r²SCAN run on a-InGaZnO4 model prepared by cooling at 3 K/ps, O atom (bonded to 2 In, 1 Ga and 1 Zn; 2.77 Å from the defect) at interstitial H (charge -1; as H on metal; nearest metals In at 1.7 Å, Zn at 2.5 Å, Ga at 2.7 Å, Ga at 2.7 Å and Ga at 3.6 Å) (remark: such values missed their lab check; a learned potential made the glass; usually not the lowest form at this charge; includes a lasting rearrangement of the glass) finished: ¹⁷O NMR quadrupolar coupling parameter C_Q = 1.05 MHz, EFG asymmetry parameter η = 0.70
LAK on r2SCAN geometries run on amorphous In-Ga-Zn-O (In:Ga:Zn = 4:2:3), O atom (bonded to 1 In, 1 Ga and 1 Zn; 3.36 Å from the defect) at interstitial H (charge -1; as a hydroxyl; nearest metals Zn at 2.7 Å, Ga at 2.7 Å, Zn at 2.7 Å, In at 2.8 Å and In at 3.0 Å) (remark: such values missed their lab check; a learned potential made the glass; metals trap two of the electrons, and in HSE06 such forms are almost never as stable as charge +1; includes a lasting rearrangement of the glass) finished: ¹⁷O NMR quadrupolar coupling parameter C_Q = 3.94 MHz
HSE06 on r2SCAN geometries run on amorphous In-Ga-Zn oxide (In:Ga:Zn = 1:1:4), O atom (bonded to 1 In, 1 Ga and 1 Zn at 1.86 to 2.14 Å), defect-free, quenched sample 4 (remark: such values missed their lab check; a learned potential made the glass) finished: ¹⁷O NMR quadrupolar coupling parameter C_Q = 4.98 MHz
r²SCAN run on amorphous Ga2O3 (a-Ga2O3), O atom (bonded to 3 Ga; 2.48 Å from the defect) at an O vacancy (charge +2; the missing O was bonded to 3 Ga; nearest metals Ga at 2.3 Å, Ga at 2.4 Å, Ga at 2.7 Å, Ga at 3.0 Å and Ga at 3.3 Å) (remark: such values missed their lab check; a learned potential made the glass) finished: ¹⁷O NMR quadrupolar coupling parameter C_Q = 5.41 MHz, EFG asymmetry parameter η = 0.44